Computed values

formula & system & lab value & functional & remark & result \\
\hline
Ni on free-standing pristine 1L 1H-MoS2 under +6% biaxial strain (tensile) & - & - & RPBE on r2SCAN+rVV10 geometries & the same calculation in r2SCAN+rVV10 missed its lab check & binding energy (at its deepest site, against the free atom, positive if bound) 2.86 eV; energy relative to the free atom (at the transition state for passing through) -1.21 eV \\
surface reaction Si3H8_ads → SiH3SiHSiH3_ads + H_ads on NiSi(010) terminated by both Ni and Si atoms (axis convention b < a < c) & - & - & r2SCAN+rVV10//rev-vdW-DF2 & the same calculation in rev-vdW-DF2 missed its lab check; further bonds break past the saddle & energy of the transition state relative to the gas-phase reactant -1.66 eV \\
ferroelectric orthorhombic (Pca2_1) HfO2 with 3.12% uncompensated oxygen vacancies (per O site) & epitaxial (001) film, -2% in-plane biaxial strain, Hf32O62 supercell, single domain, 1 = long axis, 3 = direction of P with fluorite as reference & - & r²SCAN & not checked against measurements & piezoelectric constant e33 -0.93 C/m²; piezoelectric constant e31 -0.97 C/m²; piezoelectric constant e32 -1.43 C/m²; piezoelectric constant e15 -0.05 C/m²; piezoelectric constant e24 0.79 C/m² \\
bare Co(0001) versus amorphous HfO2 with 6.7 OH per nm² & initial uptake of tetrakis(dimethylamido)hafnium after the inhibitor (dimethylamino)trimethylsilane (100 Pa; a full layer wherever it stays), precursor at 10 Pa & - & transition-state theory on rev-vdW-DF2//r2SCAN+rVV10 (no better than guessing on published processes) & this method missed its lab check on sticking probabilities; first steps on ideal surfaces, not a film's selectivity; one patch of a glass that a learned potential made; the limits are for a further step that takes 1 s or no time; this approach missed its lab check on selectivity; uptake on Co(0001) may be too high; uptake on HfO2 is rough & lower limit of log10 of the uptake rate on Co(0001) over that on HfO2 (150 °C) -6.4; upper limit of log10 of the uptake rate on Co(0001) over that on HfO2 (150 °C) 6.5 \\
m-hafnium dioxide & O-site F neighboring O-site N, charge +1, spin 1/2, on the O site with 3 Hf at a mean 2.08 Å and the O site with 3 Hf at a mean 2.08 Å, about C1 symmetry, nucleus: Hf with 5 O at 2.06 to 2.19 Å, 1 N at 2.10 Å and 1 F at 2.17 Å, 2.1 Å from the atom with the most spin & - & PBEsol on HSE06 geometries & this charge is never the stable one & net spin on the atom (in its Voronoi cell) 0.013 electrons \\
orthorhombic ruthenium sesquisilicide & - & band gap 0.7 eV (low-temperature, thermal gap, approximate) & rev-vdW-DF2 & on a k-mesh that can miss the band edges & computed band gap 0.53 eV \\
Cu(110) surface carrying 8.4 adsorbed oxygen atoms per nm², with no termination before adsorption & reaction 1/2 O2(g) → O(surface), simulation cell with a 0.72 nm² cross-section parallel to the surface & - & rev-vdW-DF2//r2SCAN+rVV10 & r2SCAN+rVV10 missed its lab check; a rebuilt layer, which a real surface needn't reach & mean reaction energy (from zero up to this coverage) -1.87 eV; mean reaction energy (from 5.6 per nm² up to this coverage) -1.70 eV \\
a-InGaZnO4 (6.9 OH/nm²) & reaction O-H* + Hf(NMe2)4 → O-Hf(NMe2)3* + HNMe2 (Hf(NMe2)4 = tetrakis(dimethylamido)hafnium) at a full inhibitor layer of (dimethylamino)trimethylsilane (bound by SiMe3(NMe2) + H* → SiC3H9* + C2H7N; 3.4 per nm²), less one molecule per cell,, A = 1.16 nm², P = 10 Pa & - & transition-state theory on optB88-vdW//r2SCAN+rVV10 & not checked against measurements; one patch of a glass that a learned potential made; the slab has a lower form; with estimated vibrations & log10 of the net rate per site in s⁻¹, ignoring competing reactions (150 °C) -8.6; log10 of the net rate per site in s⁻¹, ignoring competing reactions (250 °C) -8.3; log10 of the net rate per site in s⁻¹, ignoring competing reactions (350 °C) -8.0 \\
BO/RhAl(110) with mixed Al/Rh termination & - & - & rev-vdW-DF2 & - & shortest bond from adsorbate B to surface Rh 2.04 Å; B-O bond length within the adsorbate 1.24 Å \\
H-Ge(110) surface with each top Ge atom singly terminated & etch step (*Ge)(*GeH)2GeH + H2(g) → (*Ge)(*GeH)GeH2 + *GeH2 (H2 breaking the Ge-Ge chain bond), computational cell spanning 1.36 nm² in the surface plane & - & RPBE//r2SCAN+rVV10 & r2SCAN+rVV10 missed its lab check on barriers & activation barrier (from the adsorbed state) 2.93 eV; transition-state energy (relative to the separated reactants) 2.95 eV; reverse barrier 1.68 eV \\
third transition state in the aqueous cleavage of the Si-N bond of SiF3-NHSiH3 (a cluster model of silicon nitride) by HF with acetic acid & 3 further explicit waters, etchant at 1 mol/L, its parts already together, associative path; at this point: Si-O forms & - & ωB97M-V/SMD//B3LYP-D4 & - & Si-N Wiberg bond order (bond to the leaving group) 0.48; intrinsic atomic orbital charge on the central Si 2.06 e; intrinsic atomic orbital charge on the leaving N -0.95 e \\
reaction RuCp2* + O* → Ru(cyclo[CCHCHCHCH])(Cp)* + OH* on Ru(10-11) & - & - & RPBE//rev-vdW-DF2 & - & activation barrier from the separately adsorbed reactants 1.25 eV \\
amorphous InGaZnO_x (In/Ga/Zn molar ratio 2/1/2) & O atom (bonded to 2 In and 1 Zn; 3.19 Å from the defect) at interstitial H (charge -1; as a hydroxyl; nearest metals Zn at 2.6 Å, In at 2.7 Å, In at 2.7 Å, In at 2.8 Å and Zn at 3.0 Å) & - & HSE06 on r2SCAN geometries & such values missed their lab check; a learned potential made the glass; metals trap two of the electrons, and in HSE06 such forms are almost never as stable as charge +1; includes a lasting rearrangement of the glass; the sign means little, as η is near 1 & quadrupole coupling C_Q of ¹⁷O -5.55 MHz \\
reaction Ta((CH3)3CN)(N(CH3)2)* → Ta((CH3)3CN)* + N(CH3)2* on N-terminated ε-TaN(10-11) & - & - & r2SCAN+rVV10//rev-vdW-DF2 & this method puts whole depositions too far uphill & reaction energy (each species adsorbed separately) 0.40 eV \\
wurtzite GaN with 25% In on the cation sublattice & zero stress, single Ga36In12N48 SQS, monodomain state & - & GGA-PBEsol & not checked against measurements & elastic constant C11 301 GPa; elastic constant C12 122 GPa; elastic constant C13 94 GPa; elastic constant C33 327 GPa; elastic constant C44 77 GPa \\
gaseous ZnEt(OiPr) & name: ethyl(isopropoxo)zinc & - & ωB97M-V//ωB97X-D3(BJ) & not checked against measurements & vertical ionization energy 9.15 eV; adiabatic ionization energy 8.72 eV \\
an isolated pair of neutral Mg and Pb atoms & lowest electronic state found, spin-unrestricted & - & scalar-relativistic r2SCAN & - & net number of unpaired spins (0.6 Å apart) 0.00; net number of unpaired spins (0.7 Å apart) 0.00; net number of unpaired spins (1 Å apart) 2; net number of unpaired spins (1.1 Å apart) 2; net number of unpaired spins (1.2 Å apart) 2; net number of unpaired spins (1.3 Å apart) 2 \\
a-SiO2 (4.1 OH/nm²) & reaction Mo(CO)6 → Mo(CO)5* + CO at a full inhibitor layer of HCOOH (bound by HCOOH + OH* → CHO2* + H2O; 4.1 per nm²), A = 1.45 nm², P = 10 Pa & - & transition-state theory on rev-vdW-DF2//r2SCAN+rVV10 & not checked against measurements; an unconfirmed saddle; one patch of a glass that a learned potential made; the slab has a lower form; with estimated vibrations & log10 of the rate constant of the reaction from the adsorbed state in s⁻¹ (250 °C) -1.4 \\
the gas-phase protolysis BCl3 + CH3OH → BCl2OCH3 + HCl & - & - & ωB97X-D3(BJ) & - & reaction entropy at 298 K and 1 bar -8.4 J/(mol K); zero-point contribution to the reaction enthalpy -6.6 kJ/mol \\
amorphous InGaZnO_x (In/Ga/Zn molar ratio 10/1/1) & Ga atom (neighbours O at 1.89, 1.91, 1.95, 1.95 and 1.99 Å; nearest metal In at 2.98 Å), quenched, defect-free, sample ID 2 & - & HSE06 ΔSCF on r2SCAN geometries & not checked against measurements; a learned potential made the glass & core-level Ga 2p binding-energy shift (relative to its element's mean in the defect-free film) -0.02 eV \\
monolayer SnS2 on monolayer ZrS2 in antiparallel AbC BaC stacking & stacking written from the bottom layer up, anion sites capitalized, lattice mismatch fully accommodated by strain & - & optB86b-vdW & not checked against measurements; sensitive to the choice of valence shells & energy relative to AbC AcB stacking 13.60 meV per unit cell; interlayer spacing between the facing atomic planes 3.021 Å \\
(111) face of bare platinum & ordered monolayer of the thiol C12H10S (R-SH → RS* + ½ H2, R = biphenyl-4-yl), molecular coverage 3.75 nm⁻², 1 per periodic cell & - & optB88-vdW on rev-vdW-DF2 geometries & not checked against measurements; noisy by about 0.05 eV & work function of the uncoated surface 5.98 eV \\
Ta-doped 2H-MoTe2 (P63/mmc, 12.5% of Mo sites substituted, 1.6×10²¹ cm⁻³) & layered crystal in bulk form, neutral dopant superlattice, r2SCAN+rVV10 cell parameters of the undoped host, SOC excluded & - & LAK on r2SCAN+rVV10 geometries & not checked against measurements & Fermi level below the valence band edge (undoped host with as many holes in rigid bands) 0.211 eV; density of states at the Fermi level (undoped host with as many holes in rigid bands) 1.7e+22 per eV per cm³ \\
the gas-phase ion-pair formation e⁻ + HfS2 → HfS⁺ + S⁻ + e⁻ & - & - & PBE0-D3(BJ)//ωB97X-D3(BJ) & not checked against measurements & thermochemical threshold energy at 0 K 10.11 eV \\